According to transition-state theory on rev-vdW-DF2//r2SCAN+rVV10, dicarbonyl(cyclopentadienyl)cobalt adsorbed on a full inhibitor layer of acetic acid (bound by AcOH + OH* → C2H3O2* + H2O; 3.4 per nm²) on a-SiO2 with a surface OH coverage of 4.1 per nm² (cell footprint 1.45 nm², gas pressure set to 10 Pa) (remark: not checked against measurements; one patch of a glass that a learned potential made; the slab has a lower form; with estimated vibrations) has a base-10 logarithm of the equilibrium fractional coverage of the intact adsorbate at 250 °C, without reactions of -8.7.
According to RPBE//r2SCAN+rVV10, the reaction Y(MeCp)3 → C18H20Y* + H* (by C-H scission, with the H going to the surface's N; Y(MeCp)3 = tris(methylcyclopentadienyl)yttrium) on pristine (100) surface of TiN (surface cell area 1.16 nm²) (remark: not checked against measurements) has a reaction energy from the separated reactants to the adsorbed products of 1.69 eV.
At the r2SCAN+rVV10 level, the reaction SiH3(NSi2H6) → SiH3* + NSi2H6* at a full inhibitor layer of butanethiol (bound by BuSH → C4H9S* + ½ H2; 6.1 per nm²), less one molecule per cell, on bare W(110) slab (surface cell area 1.48 nm²) (remark: other bonds change too; the inhibitors move aside, over an unknown barrier; the reference layer relaxed to a lower form) shows a d_TS(Si–N), reacting atoms of 2.32 Å, a d_TS(Si–W), reacting atoms of 2.53 Å and a d_TS(N–W), reacting atoms of 2.26 Å.
At the transition-state theory on r2SCAN+rVV10 level, the reaction [C4H9S]* + MoCl5 → Cl* + [C4H9S]MoCl4 at a full inhibitor layer of butanethiol (bound by BuSH → C4H9S* + ½ H2; 7.0 per nm²) on bare Rh(111) slab (cell footprint 0.99 nm², gas pressure set to 10 Pa) (remark: not checked against measurements; a surface atom is drawn up, over an unknown barrier; an inhibitor lifts off the surface, over an unknown barrier; from a constrained structure, not a true saddle; r2SCAN+rVV10's magnetism here may be an artefact; with estimated vibrations) shows a log10 of the reactive sticking coefficient at 400 °C of -27.4.
According to r2SCAN+rVV10, the reaction Ru(EtCp)(dmpd) → C14H19Ru* + H* (by C-H scission; Ru(EtCp)(dmpd) = (2,4-dimethylpentadienyl)(ethylcyclopentadienyl)ruthenium) on bare Pt(111) slab (surface cell area 1.07 nm²) (remark: this method missed its lab check on barriers; a higher saddle may lie on the way; crowded by its periodic images; its electronic state is in doubt) has an apparent activation energy relative to the separated reactants of -2.34 eV.
At the transition-state theory on r2SCAN+rVV10 level, the reaction O-H* + AsH3 → O-AsH2* + H2 (with that O pulled off the surface in the product's settled form, so that the unit has no bond to the surface) on a-Al2O3 with a surface OH coverage of 7.2 per nm² (cell footprint 1.11 nm², gas pressure set to 10 Pa) (remark: this method missed its lab check on sticking probabilities; a lower path may exist; one patch of a glass that a learned potential made; the slab has a lower form) shows an activation energy of the reaction from the adsorbed state, from the local Arrhenius slope at 250 °C of 1.82 eV, a log10 of the attempt frequency for reaction from the adsorbed state in s⁻¹ at 250 °C of 11.1, a log k (base 10, k in s⁻¹) for the surface reaction from the adsorbed state at 250 °C of -6.4 and a log10 of the reactive sticking coefficient at 250 °C of -18.7.
At the transition-state theory on r2SCAN+rVV10 level, the reaction O-H* + HfCl4 → O-HfCl3* + HCl at a full inhibitor layer of CF3C2H4SH (bound by CF3C2H4SH + OH* → C3H4SF3* + H2O; 3.3 per nm²) on a-HfO2 with a surface OH coverage of 6.7 per nm² (cell footprint 1.19 nm², gas pressure set to 10 Pa) (remark: not checked against measurements; an unconfirmed saddle; one patch of a glass that a learned potential made; the separated products may be too high; with estimated vibrations) shows a log10 of the site-normalised net rate (s⁻¹) at 150 °C, parallel reactions not considered of 4.2, a log10 of the site-normalised net rate (s⁻¹) at 250 °C, parallel reactions not considered of 4.1 and a log10 of the site-normalised net rate (s⁻¹) at 350 °C, parallel reactions not considered of 4.0.
At the transition-state theory on r2SCAN+rVV10 level, the reaction O-H* + MoO2Cl2 → O-MoO2Cl* + HCl at a full inhibitor layer of butylphosphonic acid (bound by BuPO3H2 → PC4H10O3* + H*; 2.8 per nm²) on model of the native oxide film on cobalt, wurtzite CoO(0001) with bridging OH at a surface density of 5.7 nm⁻² (cell footprint 1.40 nm², gas pressure set to 10 Pa) (remark: not checked against measurements; an unconfirmed saddle; its electronic state is in doubt; with estimated vibrations) shows an activation energy of the reaction from the adsorbed state, from the local Arrhenius slope at 400 °C of 0.89 eV, a log10 of the attempt frequency for reaction from the adsorbed state in s⁻¹ at 400 °C of 13.2, a log k (base 10, k in s⁻¹) for the surface reaction from the adsorbed state at 400 °C of 6.6 and a log10 of the reactive sticking coefficient at 400 °C of -3.8.